DFT results

PBEsol gives HfO2:La,P (3.12 and 3.12 cat%, respectively) in the monoclinic P21/c phase (relaxed lattice parameters and positions (zero stress), one Hf30LaPO64 SQS, no configurational averaging) (remark: not checked against measurements) an average ion-clamped dielectric constant ε_∞ of 4.83. optB88-vdW//rev-vdW-DF2 predicts that the reaction AlH3(N(CH3)3)* → AlH3* + N(CH3)3* on Ir(111) precovered with 6.8 Cl per nm² (1.03 nm² cell) (remark: the same calculation in rev-vdW-DF2 missed its lab check on clean surfaces' barriers; only an estimate, as no saddle converged; the clean surface's value is doubtful) has a coverage-induced shift of the transition-state energy from its clean-surface value, both relative to the gas phase of -0.20 eV. r2SCAN on HSE06 geometries predicts that a titanium–fluorine defect pair (Ti_Zr–F_O) in monoclinic zirconium(IV) oxide (P21/c) (charge 0, spin 1/2, on the O site with 3 Zr at a mean 2.09 Å, about C1 symmetry, nucleus: Zr with 7 O at 2.07 to 2.26 Å, 3.41 Å from the atom with the most spin) (remark: hardly checked against measurements for such a metal; the isotropic part lacks core polarization; in a test radical the isotropic part was over 25% off the all-electron value) has a b(⁹¹Zr) (axial hf coupling, A∥ = a + 2b) of 0.26 MHz. r2SCAN on HSE06 geometries gives a scandium substitutional on yttrium (Sc_Y) in cubic yttrium sesquioxide (Ia-3) (charge +1, spin 1/2, on the Y site with 6 O at a mean 2.28 Å, about C1 symmetry, nucleus: Y with 6 O at 2.16 to 2.64 Å, 2.64 Å from the atom with the most spin) (remark: the isotropic part lacks core polarization) an isotropic HFCC of ⁸⁹Y of 8.15 MHz and an A_dip(⁸⁹Y) (A∥ = A_iso + 2A_dip) of -1.41 MHz.